First-principles data

Compound & Functional & Remark & Density [g/cm³] & Young's modulus [GPa] & Mean coordination & Mean bond length [Å] & Formation energy [eV/atom] \\
\hline
amorphous Ge34Se46Te20 & r2SCAN+rVV10 & a learned potential made the glass & 4.604 & 18.9 & 2.67 & 2.463 & -0.123 \\